First-principles data

HSE03 gives trigonal AlGaInAs3 [No. 156] a theoretical minimum vertical band gap of 0.619 eV.

DFT (PBEsol) gives tetragonal Ta5Si3 (relaxed from Fmmm) a unit cell dimension a of 6.502 Å, a cell length c of 11.82 Å, a density of 13.15 g/cm3, an average nearest-neighbor distance of 2.550 Å and a shortest Ta nearest-neighbor distance of 2.549 Å. Experimentally, it has a = 9.88, c = 5.06 Å (β, W5Si3 type) and a density of 13.3 g/cm³ (β, Si3W5 type).